Calculated properties

Task: estimate the ωB97M-V/SMD//B3LYP-D4 with no outer waters result for the aqueous conversion of C6H8NO6⁻ (singlet, protonated at amine N and carboxyl O) to C6H8NO6⁻ (singlet, closed by a hydrogen bond from an acidic OH to another of its oxygens, protonated at carboxyl O ×2) (ligand, in any protonation state: nitrilotriacetate) (remark: not checked against measurements).
Answer: standard free energy change ΔG° at 25 °C -1.9 kJ mol⁻¹

Q: What does ωB97X-D3(BJ) give for the vapor-phase ligand metathesis of Ta(CH₃)₃Cl₂ with Si₂H₆ giving TaH(CH₃)₂Cl₂ and CH₃SiH₂SiH₃?
A: The reacting Ta-C bond length in reactant 1 is 2.14 Å, the Mayer bond order of the reacting Ta-C bond in the first reactant is 1.10, the Hirshfeld partial charge on the Ta atom of the first reactant is 0.68 e, the d(Si–H) of the reacting bond in the second reactant is 1.49 Å, the Mayer bond order in reactant 2 of the Si–H bond involved in the reaction is 0.95 and the second reactant's Hirshfeld charge on the reaction-site silicon atom is 0.2 e.